At the harmonic transition-state theory on r2SCAN+rVV10//rev-vdW-DF2 level, the reaction CHC* → CH* + C* on Al/Ni-terminated NiAl(110) (remark: the same calculation in rev-vdW-DF2 missed its lab check on barriers; the saddle has no imaginary mode on a rigid slab) shows a log10 of the forward rate constant in s⁻¹ at 200 °C of -3.3, a log10 of the forward rate constant in s⁻¹ at 300 °C of -0.5, a log10 of the forward rate constant in s⁻¹ at 400 °C of 1.5 and a log10 of the reverse rate constant in s⁻¹ at 300 °C, per site at unit coverages of 2.0.
According to harmonic transition-state theory on r2SCAN+rVV10//rev-vdW-DF2, the reaction cyclo[CH2CH2CH2CHCHCH]* → chd* + H* on Si-terminated TiSi(210) (axes b < c < a) (chd: 1,3-cyclohexadiene) (remark: the same calculation in rev-vdW-DF2 missed its lab check on barriers) has a log10 of the forward rate constant in s⁻¹ at 200 °C of 4.7, a log10 of the forward rate constant in s⁻¹ at 300 °C of 6.0, a log10 of the forward rate constant in s⁻¹ at 400 °C of 7.0 and a log10 of the reverse rate constant in s⁻¹ at 300 °C, per site at unit coverages of 7.7.
According to harmonic transition-state theory on RPBE//rev-vdW-DF2, the reaction Ru(C2H5)Cp(CO)2* → RuCp(CO)2* + C2H5* on Ru(10-11) (remark: further bonds break past the saddle) has a log10 of the forward rate constant in s⁻¹ at 200 °C of 7.1, a log10 of the forward rate constant in s⁻¹ at 300 °C of 8.3, a log10 of the forward rate constant in s⁻¹ at 400 °C of 9.1, a log10 of the reverse rate constant in s⁻¹ at 300 °C, per site at unit coverages of -6.3 and a log10 γ at 300 °C, γ = reaction probability per gas-surface collision of -5.5.
At the harmonic transition-state theory on optB88-vdW//rev-vdW-DF2 level, the reaction CH3CH2C(O)CHCHCHCHCH* + O* → CH3CH2C(O)CHCHCCHCH* + OH* on Mo(110) (remark: the same calculation in rev-vdW-DF2 missed its lab check on barriers) shows a log₁₀(k1/s⁻¹), forward step, per site with θ = 1 for each adsorbed reactant, T = 200 °C of -1.3, a log₁₀(k1/s⁻¹), forward step, per site with θ = 1 for each adsorbed reactant, T = 300 °C of 1.2, a log₁₀(k1/s⁻¹), forward step, per site with θ = 1 for each adsorbed reactant, T = 400 °C of 3.0 and a log10 of the reverse rate constant in s⁻¹ at 300 °C, per site at unit coverages of 6.6.
According to harmonic transition-state theory on rev-vdW-DF2, surface decomposition of SiHOCH(CH3)2* to SiOCH(CH3)2* + H* on the Si termination of TiSi2(111) in the C54 phase (remark: this method missed its lab check on barriers) has a log10 of the forward rate constant in s⁻¹ at 200 °C of 7.8, a log10 of the forward rate constant in s⁻¹ at 300 °C of 8.7, a log10 of the forward rate constant in s⁻¹ at 400 °C of 9.4 and a log10 of the reverse rate constant in s⁻¹ at 300 °C, per site at unit coverages of 9.6.
At the harmonic transition-state theory on RPBE//rev-vdW-DF2 level, the splitting of SiHOH* into OH* and SiH* on the tetragonal MoSi2(112) surface with silicon as the outermost layer shows a log10 of the forward rate constant in s⁻¹ at 200 °C of 8.3, a log10 of the forward rate constant in s⁻¹ at 300 °C of 9.0 and a log10 of the forward rate constant in s⁻¹ at 400 °C of 9.6.
According to harmonic transition-state theory on optB88-vdW//rev-vdW-DF2, *HN(CH3)2 → *N(CH3)2 + *H on the Al/Sc-terminated Al3Sc(111) facet (remark: the same calculation in rev-vdW-DF2 missed its lab check on barriers) has a log10 of the forward rate constant in s⁻¹ at 200 °C of 4.3, a log10 of the forward rate constant in s⁻¹ at 300 °C of 5.9, a log10 of the forward rate constant in s⁻¹ at 400 °C of 7.1, a log10 of the reverse rate constant in s⁻¹ at 300 °C, per site at unit coverages of 3.9 and a log10 γ at 300 °C, γ = reaction probability per gas-surface collision of -0.9.
At the harmonic transition-state theory on rev-vdW-DF2 level, the elementary step SiClCH3* + * → SiCH3* + Cl* on Ir(111) (remark: this method missed its lab check on barriers) shows a log10 of the forward rate constant in s⁻¹ at 200 °C of 11.4, a log10 of the forward rate constant in s⁻¹ at 300 °C of 11.7, a log10 of the forward rate constant in s⁻¹ at 400 °C of 11.9 and a log10 of the reverse rate constant in s⁻¹ at 300 °C, per site at unit coverages of 9.5.
At the harmonic transition-state theory on optB88-vdW//rev-vdW-DF2 level, the reaction MoO2Cl2* + H* → MoO2Cl* + HCl* on Si-terminated Mo3Si(110) (remark: the same calculation in rev-vdW-DF2 missed its lab check on barriers) shows a log₁₀(k1/s⁻¹), forward step, per site with θ = 1 for each adsorbed reactant, T = 200 °C of 2.0, a log₁₀(k1/s⁻¹), forward step, per site with θ = 1 for each adsorbed reactant, T = 300 °C of 4.1, a log₁₀(k1/s⁻¹), forward step, per site with θ = 1 for each adsorbed reactant, T = 400 °C of 5.6 and a log10 of the reverse rate constant in s⁻¹ at 300 °C, per site at unit coverages of 8.4.
At the harmonic transition-state theory on rev-vdW-DF2 level, Ti(N(CH3)2)2Cl2 + Al(CH3)2 → Ti(N(CH3)2)2Cl + Al(CH3)2Cl (all species adsorbed on γ-TiAl(110), Al termination) (remark: this method missed its lab check on barriers) shows a log₁₀(k1/s⁻¹), forward step, per site with θ = 1 for each adsorbed reactant, T = 200 °C of 6.1, a log₁₀(k1/s⁻¹), forward step, per site with θ = 1 for each adsorbed reactant, T = 300 °C of 7.1, a log₁₀(k1/s⁻¹), forward step, per site with θ = 1 for each adsorbed reactant, T = 400 °C of 7.7 and a log10 of the reverse rate constant in s⁻¹ at 300 °C, per site at unit coverages of 5.2.
At the harmonic transition-state theory on optB88-vdW//rev-vdW-DF2 level, *CH3N(CH)CH3 → *CH3N(C)CH3 + *H on the Al/Rh-terminated RhAl(110) facet (remark: the same calculation in rev-vdW-DF2 missed its lab check on barriers) shows a log10 of the forward rate constant in s⁻¹ at 200 °C of 8.1, a log10 of the forward rate constant in s⁻¹ at 300 °C of 8.9, a log10 of the forward rate constant in s⁻¹ at 400 °C of 9.5 and a log10 of the reverse rate constant in s⁻¹ at 300 °C, per site at unit coverages of 4.7.
According to harmonic transition-state theory on RPBE//rev-vdW-DF2, O3* → O2* + O* on Rh(111) precovered with 6.0 Cl/nm² (in-plane cell area 1.01 nm²) (remark: an adsorbed state may be short-lived; it may split as it lands; the saddle has no imaginary mode on a rigid slab; the saddle is mainly another motion than the bond's breaking) has a log10 of the forward rate constant in s⁻¹ at 200 °C of 11.2, a log10 of the forward rate constant in s⁻¹ at 300 °C of 11.4 and a log10 of the forward rate constant in s⁻¹ at 400 °C of 11.6.
At the harmonic transition-state theory on RPBE//rev-vdW-DF2 level, the reaction W((CH3)3CN)2* + O* → W(CH3C(CH2)(CH3)N)((CH3)3CN)* + OH* on W(110) shows a log₁₀(k1/s⁻¹), forward step, per site with θ = 1 for each adsorbed reactant, T = 200 °C of -11.1, a log₁₀(k1/s⁻¹), forward step, per site with θ = 1 for each adsorbed reactant, T = 300 °C of -7.2 and a log₁₀(k1/s⁻¹), forward step, per site with θ = 1 for each adsorbed reactant, T = 400 °C of -4.4.
At the harmonic transition-state theory on optB88-vdW//rev-vdW-DF2 level, the elementary step SiCl2N(C(CH3)(NCH(CH3)2))(CH(CH3)2)* → SiClN(C(CH3)(NCH(CH3)2))(CH(CH3)2)* + Cl* over NiSi2(111) with Si termination (remark: the same calculation in rev-vdW-DF2 missed its lab check on barriers) shows a log10 of the forward rate constant in s⁻¹ at 200 °C of 8.0, a log10 of the forward rate constant in s⁻¹ at 300 °C of 8.7, a log10 of the forward rate constant in s⁻¹ at 400 °C of 9.2 and a log10 of the reverse rate constant in s⁻¹ at 300 °C, per site at unit coverages of 6.2.
At the harmonic transition-state theory on r2SCAN+rVV10//rev-vdW-DF2 level, the cyclo[CH(SiCl)CHCHCHCH](a) → Cp(a) + SiCl(a) step on a NiSi(111) slab with mixed Ni–Si termination (remark: the same calculation in rev-vdW-DF2 missed its lab check on barriers; the saddle has no imaginary mode on a rigid slab) shows a log10 of the forward rate constant in s⁻¹ at 200 °C of 5.9, a log10 of the forward rate constant in s⁻¹ at 300 °C of 7.1, a log10 of the forward rate constant in s⁻¹ at 400 °C of 8.0 and a log10 of the reverse rate constant in s⁻¹ at 300 °C, per site at unit coverages of -2.1.
At the harmonic transition-state theory on r2SCAN+rVV10//rev-vdW-DF2 level, the reaction NH3* → NH2* + H* on Si-terminated HfSi(210) (axes b < c < a) (remark: the same calculation in rev-vdW-DF2 missed its lab check on barriers) shows a log10 of the forward rate constant in s⁻¹ at 200 °C of 0.6, a log10 of the forward rate constant in s⁻¹ at 300 °C of 2.7, a log10 of the forward rate constant in s⁻¹ at 400 °C of 4.1, a log10 of the reverse rate constant in s⁻¹ at 300 °C, per site at unit coverages of 5.3 and a log10 γ at 300 °C, γ = reaction probability per gas-surface collision of -0.8.
At the harmonic transition-state theory on optB88-vdW//rev-vdW-DF2 level, N2H4* + Cl* → NH2NH* + HCl* on the N-terminated ε-TaN(10-11) surface (remark: the same calculation in rev-vdW-DF2 missed its lab check on barriers; probably too high; only an estimate, as no saddle converged; a reactant or product has no intact minimum) shows a log₁₀(k1/s⁻¹), forward step, per site with θ = 1 for each adsorbed reactant, T = 200 °C of -3.6, a log₁₀(k1/s⁻¹), forward step, per site with θ = 1 for each adsorbed reactant, T = 300 °C of -0.3 and a log₁₀(k1/s⁻¹), forward step, per site with θ = 1 for each adsorbed reactant, T = 400 °C of 2.1.
At the harmonic transition-state theory on rev-vdW-DF2 level, the splitting of surface-bound NH into adsorbed hydrogen and nitrogen atoms on Si-terminated NbSi2(10-12) (remark: this method missed its lab check on barriers; the surface itself rearranges) shows a log10 of the forward rate constant in s⁻¹ at 200 °C of -0.2, a log10 of the forward rate constant in s⁻¹ at 300 °C of 2.1, a log10 of the forward rate constant in s⁻¹ at 400 °C of 3.8 and a log10 of the reverse rate constant in s⁻¹ at 300 °C, per site at unit coverages of 2.7.
At the harmonic transition-state theory on optB88-vdW//rev-vdW-DF2 level, *CH3NCH2 → *CH2NCH2 + *H on the Hf/N-terminated HfN(100) facet (remark: the same calculation in rev-vdW-DF2 missed its lab check on barriers; the program warned about an electronic state) shows a log10 of the forward rate constant in s⁻¹ at 200 °C of 7.7, a log10 of the forward rate constant in s⁻¹ at 300 °C of 8.5, a log10 of the forward rate constant in s⁻¹ at 400 °C of 9.1, a log10 of the reverse rate constant in s⁻¹ at 300 °C, per site at unit coverages of 10.0 and a log10 γ at 300 °C, γ = reaction probability per gas-surface collision of 0.0.
At the harmonic transition-state theory on optB88-vdW//rev-vdW-DF2 level, the reaction CH3C(O)NC* + O* → CH2C(O)NC* + OH* on Ni(111) (remark: the same calculation in rev-vdW-DF2 missed its lab check on barriers) shows a log₁₀(k1/s⁻¹), forward step, per site with θ = 1 for each adsorbed reactant, T = 200 °C of 0.2, a log₁₀(k1/s⁻¹), forward step, per site with θ = 1 for each adsorbed reactant, T = 300 °C of 2.3, a log₁₀(k1/s⁻¹), forward step, per site with θ = 1 for each adsorbed reactant, T = 400 °C of 3.8 and a log10 of the reverse rate constant in s⁻¹ at 300 °C, per site at unit coverages of 11.4.
At the harmonic transition-state theory on rev-vdW-DF2 level, the IrCl(CO)3(a) + SiCl3(a) → Ir(CO)3(a) + SiCl4(a) step at the silicon-terminated (011) plane of IrSi (indexed with b < a < c) (remark: this method missed its lab check on barriers; the surface itself rearranges; only an estimate, as no saddle converged) shows a log₁₀(k1/s⁻¹), forward step, per site with θ = 1 for each adsorbed reactant, T = 200 °C of -5.6, a log₁₀(k1/s⁻¹), forward step, per site with θ = 1 for each adsorbed reactant, T = 300 °C of -2.3, a log₁₀(k1/s⁻¹), forward step, per site with θ = 1 for each adsorbed reactant, T = 400 °C of 0.0 and a log10 of the reverse rate constant in s⁻¹ at 300 °C, per site at unit coverages of 5.6.
According to harmonic transition-state theory on RPBE//rev-vdW-DF2, the reaction AlH3* + CuI* → AlH3I* + Cu* on the Al-terminated θ-CuAl2(001) surface has a log₁₀(k1/s⁻¹), forward step, per site with θ = 1 for each adsorbed reactant, T = 200 °C of 6.6, a log₁₀(k1/s⁻¹), forward step, per site with θ = 1 for each adsorbed reactant, T = 300 °C of 7.7 and a log₁₀(k1/s⁻¹), forward step, per site with θ = 1 for each adsorbed reactant, T = 400 °C of 8.5.
At the harmonic transition-state theory on r2SCAN+rVV10//rev-vdW-DF2 level, the reaction Al(EtCp)I* → Al(EtCp)* + I* on Al/Co-terminated CoAl(110) (remark: the same calculation in rev-vdW-DF2 missed its lab check on barriers; an earlier saddle may be higher; the slab's lower magnetic state isn't used) shows a log10 of the forward rate constant in s⁻¹ at 200 °C of 5.6, a log10 of the forward rate constant in s⁻¹ at 300 °C of 6.7, a log10 of the forward rate constant in s⁻¹ at 400 °C of 7.5 and a log10 of the reverse rate constant in s⁻¹ at 300 °C, per site at unit coverages of 2.4.
At the harmonic transition-state theory on optB88-vdW//rev-vdW-DF2 level, the reaction SiH2N(CH3)2* → SiHN(CH3)2* + H* on Si-terminated MnP-type RhSi(011) (axes b < a < c) (remark: the same calculation in rev-vdW-DF2 missed its lab check on barriers) shows a log10 of the forward rate constant in s⁻¹ at 200 °C of 7.8, a log10 of the forward rate constant in s⁻¹ at 300 °C of 8.8, a log10 of the forward rate constant in s⁻¹ at 400 °C of 9.5 and a log10 of the reverse rate constant in s⁻¹ at 300 °C, per site at unit coverages of 8.8.
At the harmonic transition-state theory on optB88-vdW//rev-vdW-DF2 level, the reaction H2* → 2 H* on Al-terminated RuAl(100) precovered with 1.9 tmm per nm² (1.07 nm² cell, tmm: trimethylenemethane) (remark: the same calculation in rev-vdW-DF2 missed its lab check on clean surfaces' barriers) shows a log10 of the forward rate constant in s⁻¹ at 200 °C of 1.6, a log10 of the forward rate constant in s⁻¹ at 300 °C of 3.1, a log10 of the forward rate constant in s⁻¹ at 400 °C of 4.0, a log10 of the reverse rate constant in s⁻¹ at 300 °C, per site at unit coverages of 2.2 and a log10 γ (reaction probability per gas-phase collision with the surface, no blocking by the layer, 300 °C) of -8.5.
At the harmonic transition-state theory on r2SCAN+rVV10//rev-vdW-DF2 level, *CH3NHC → *CH2NHC + *H on CoSi2(111) (Si-terminated) (remark: the same calculation in rev-vdW-DF2 missed its lab check on barriers) shows a log10 of the forward rate constant in s⁻¹ at 200 °C of -3.2, a log10 of the forward rate constant in s⁻¹ at 300 °C of -0.5, a log10 of the forward rate constant in s⁻¹ at 400 °C of 1.3 and a log10 of the reverse rate constant in s⁻¹ at 300 °C, per site at unit coverages of -0.8.
At the harmonic transition-state theory on r2SCAN+rVV10//rev-vdW-DF2 level, the reaction N2* → 2 N* on Co/Si-terminated CoSi(100) precovered with 15.4 Si per nm² (1.17 nm² cell) (remark: the same calculation in rev-vdW-DF2 missed its lab check on clean surfaces' barriers; the surface itself rearranges; the slab's lower magnetic state isn't used) shows a log10 of the forward rate constant in s⁻¹ at 200 °C of 1.3, a log10 of the forward rate constant in s⁻¹ at 300 °C of 2.6, a log10 of the forward rate constant in s⁻¹ at 400 °C of 3.5, a log10 of the reverse rate constant in s⁻¹ at 300 °C, per site at unit coverages of -20.6 and a log10 γ at 300 °C, γ = reaction probability per gas-surface collision of -9.4.